First-principles data

| formula | symmetry | system | functional | remark | electron effective mass [electron masses] |
|---|---|---|---|---|---|
| cubic lanthanum aluminum oxide | - | -2% biaxial strain in the (111) plane | GGA-PBEsol | - | 0.52 |
| SnPSe3 | C2/m | - | rev-vdW-DF2 | doubtful: the gap is so narrow that the bands may be inverted | 0.19 |
| alpha-calcium fluoride | - | +1% biaxial strain in the (111) plane | GGA-PBE | - | 0.56 |
| lithium tantalum niobium oxide (Li2TaNbO6) | C2 | +2% uniaxial strain along [010] | GGA-PBE | - | 2.05 |
| spinel CdCr2Se4 | Fd-3m | - | GGA-PBE | - | 0.14 |
| CdPTe3 | C2/m | +1.2% biaxial strain in the (001) plane | PBEsol+D3(BJ) | doubtful: the gap is so narrow that the bands may be inverted | 0.32 |
| Al4As3P | P-43m | - | GGA-PBE | - | 0.31 |
| scandium gallium aluminum nitride (Sc2GaAlN4) | Imm2 | +1.5% uniaxial strain along [010] | r²SCAN | doubtful | 0.33 |
| SnSi4Ge5 | I-4 | - | AM05 | doubtful | 0.27 |
| GeSi5N8 | I-4 | - | LDA | - | 0.66 |
| Mn2SeSO8 | Amm2 | - | LDA | - | 1.23 |
| sodium magnesium aluminum sulfide (NaMgAlS3) | C2/c | - | GGA-PBEsol | - | 0.25 |
| potassium lanthanum zirconium oxide (KLaZr2O6) | I-42m | +4.5% biaxial strain in the (100) plane, other dimensions held | GGA-PBEsol | doubtful | 1.81 |
| La2ScAlS6 | P4/mmm | - | r²SCAN | - | 0.47 |
| HSnPO3 | - | nanosheet, +2.25% uniaxial strain in its plane, at right angles to a shortest lattice vector | SCAN | - | 1.73 |
| gallium aluminum arsenide (Ga2AlAs3) | Imm2 | +1.6% uniaxial strain along [010] | GGA-PBEsol | - | 0.04 |
| lithium aluminum indium telluride (Li2AlInTe4) | I-4 | - | PBEsol+D3(BJ) | doubtful | 0.24 |
| HZO (HfZrO4) | Pmmn | +1.6% biaxial strain in the (001) plane | GGA-PBE | - | 0.93 |
| Al2AsSb | R3m | - | GGA-PBE | - | 0.08 |
| lead strontium hafnium oxide (PbSrHf2O6) | Pmm2 | +2.25% shear strain between [010] and [100] | GGA-PBE | doubtful | 0.94 |
| CdPbSSe | P3m1 | -0.5% uniaxial strain along [11-20] | SCAN | doubtful | 0.28 |
| MgGeTi2O6 | R3 | - | GLLB-SC | doubtful | 2.70 |
| cotunnite (lead dichloride) | Pnma | +2.4% biaxial strain in the (010) plane | GGA-PBE | - | 1.02 |
| lanthanum yttrium oxide (La5YO9) | R3 | +2.4% biaxial strain in the (0001) plane | GGA-PBE | - | 1.26 |
| lanthanum bismuth scandium oxide (LaBiSc2O6) | R32 | - | GGA-PBE | - | 0.51 |
| MgZn6O7 | Imm2 | +3% biaxial strain in the (001) plane | PBE+D3(BJ) | - | 0.17 |
| Ga3In3S2Se4 | Cm | -3% uniaxial strain along [100], other dimensions held | LDA | - | 0.08 |
| lead cadmium telluride (Pb5CdTe6) | C2/m | -1% uniaxial strain along [100] | GGA-PBEsol | doubtful: the gap is so narrow that the bands may be inverted | 0.17 |
| lithium lanthanum tantalum oxide (LiLaTa2O7) | I-4m2 | - | GGA-PBEsol | - | 0.51 |
| Sn2SiGeO8 | Pmmm | - | r²SCAN | - | 0.25 |
| ScAlO3 | R-3c | at 5 GPa | r²SCAN | - | 2.24 |
| PZT 50/50 (Pb2ZrTiO6) | P4/mmm | - | GGA-PBEsol | doubtful: the differences between the cells may be largely numerical noise or rounding | 0.74 |